{"formula": "AgInSTe", "sg": "I212121", "xc": "evGW0@r2SCAN", "theoretical smallest direct gap [eV]": 1.004}